Calculated properties

At the LDA level, the (11-20) face of rhombohedral Sc2In2S in R-3m, No. 166 (thickness t = 8.7 Å) shows an electronic density of states near the Fermi level (within about 0.2 eV) of 0.765 states/eV per atom.
According to PBEsol, the (010) face of orthorhombic SrMgAgAl2 in Imm2, No. 44 (thickness t = 4.5 Å) has an electronic density of states near the Fermi level (within about 0.2 eV) of 0.618 states/eV per atom.
At the vdW-DF-C09 level, tetragonal BaMgCu in P4/nmm, No. 129 shows an electronic density of states near the Fermi level (within about 0.2 eV) of 0.741 states/eV per atom.
At the TM level, a (101) surface slab of MoSi2 (thickness ≈ 12 Å, Ge substituted for the outermost Si) shows an electronic density of states near the Fermi level (within about 0.2 eV) of 0.484 states/eV per atom.
According to optPBE-vdW, the (010) face of orthorhombic VPd6Cu5 in Cmmm, No. 65 (thickness t = 5.8 Å) has an electronic density of states near the Fermi level (within about 0.2 eV) of 0.631 states/eV per atom.
According to rVV10, a two-dimensional structure of monoclinic TiVSn2S8 in P2/m, No. 10 (layer count 2) has an electronic density of states near the Fermi level (within about 0.2 eV) of 0.325 states/eV per atom, a spin polarisation of the electronic states near the Fermi level of 21.89 % and a largest on-site spin moment of 0.165 Bohr magnetons.
According to r2SCAN, a (110) surface slab of Zr3RhN (slab thickness of about 9 Å, indexed in the ordered cell, Zr atoms nearest the surface replaced with Sn) has an electronic density of states near the Fermi level (within about 0.2 eV) of 0.617 states/eV per atom.
According to TASK, the (100) surface of Ni3Si in I4/mmm (3.5 Å film) has an electronic density of states near the Fermi level (within about 0.2 eV) of 0.796 states/eV per atom.
At the HSE06 level, the (100) face of tetragonal YRhNiB2C in I-4m2, No. 119 (thickness t = 7.2 Å) shows an electronic density of states near the Fermi level (within about 0.2 eV) of 0.206 states/eV per atom.
At the r2SCAN level, the (001) face of monoclinic Au3Ag4Sn2 in C2/m, No. 12 (thickness t = 16.7 Å) (remark: doubtful) shows an electronic density of states near the Fermi level (within about 0.2 eV) of 0.297 states/eV per atom.
According to r2SCAN+rVV10, hexagonal LaNi2Ga in P63/mmc, No. 194 has an electronic density of states near the Fermi level (within about 0.2 eV) of 0.694 states/eV per atom.
According to r2SCAN, the (010) face of orthorhombic ScNbP in Pnma, No. 62 (thickness t = 10.6 Å) has an electronic density of states near the Fermi level (within about 0.2 eV) of 0.661 states/eV per atom.
At the BEEF-vdW level, the (100) face of tetragonal Au2CuIn in I4/mmm, No. 139 (thickness t = 6.3 Å) shows an electronic density of states near the Fermi level (within about 0.2 eV) of 0.343 states/eV per atom.
At the MS1 level, the (11-20) face of trigonal InSn2Te3 in P-3m1, No. 164 (thickness t = 4.4 Å) shows an electronic density of states near the Fermi level (within about 0.2 eV) of 0.390 states/eV per atom.
According to PBEsol, the (100) surface of Zr4NiCu in I422 (13.1 Å film) (remark: doubtful: the average over energy may be far from the value at the Fermi level itself, and can even change the other way) has an electronic density of states near the Fermi level (within about 0.2 eV) of 1.084 states/eV per atom.
At the HSE06 level, the (10-11) face of rhombohedral HfTi6Sn4 in R-3m, No. 166 (thickness t = 9.5 Å) shows an electronic density of states near the Fermi level (within about 0.2 eV) of 0.603 states/eV per atom.
According to N12, the (001) face of monoclinic Ti3Nb2C4 in C2/m, No. 12 (thickness t = 19.6 Å) has an electronic density of states near the Fermi level (within about 0.2 eV) of 0.502 states/eV per atom.
At the PBEsol level, the (11-20) face of hexagonal Sc4C2SbTe in P-6m2, No. 187 (thickness t = 5.2 Å) shows an electronic density of states near the Fermi level (within about 0.2 eV) of 0.570 states/eV per atom.
At the PBEsol level, the (100) face of tetragonal LuFe2Si2 in I4/mmm, No. 139 (thickness t = 3.9 Å) shows an electronic density of states near the Fermi level (within about 0.2 eV) of 1.077 states/eV per atom, a spin polarisation of the electronic states near the Fermi level of -36.37 % and a largest on-site spin moment of 1.625 Bohr magnetons.
At the PBEsol level, monoclinic CoCu2Al4 in Cm, No. 8 shows an electronic density of states near the Fermi level (within about 0.2 eV) of 0.361 states/eV per atom, a modulus of rigidity (Hill average) of 40.62 GPa, an aggregate Young's modulus Y (VRH) of 109.8 GPa, a Voigt-Reuss-Hill Poisson ratio ν_VRH of 0.351, a polycrystalline longitudinal sound velocity of 5.793 km/s and a S-wave velocity of the polycrystalline material of 2.773 km/s.
According to MS1, a (110) surface slab of CoGaGe (slab thickness of about 10 Å, indexed in the ordered cell, Co atoms nearest the surface replaced with Ni) has an electronic density of states near the Fermi level (within about 0.2 eV) of 0.592 states/eV per atom.
According to PBEsol, TaW4 in I4/m has an electronic density of states near the Fermi level (within about 0.2 eV) of 0.369 states/eV per atom.
According to HSE06, the (010) surface of HfRh6Al5 in Cmmm (6.3 Å film) (remark: doubtful) has an electronic density of states near the Fermi level (within about 0.2 eV) of 0.602 states/eV per atom.
At the HSE06 level, the (110) face of tetragonal Ni3CuAl2 in P4/mmm, No. 123 (thickness t = 6.1 Å) shows an electronic density of states near the Fermi level (within about 0.2 eV) of 0.265 states/eV per atom.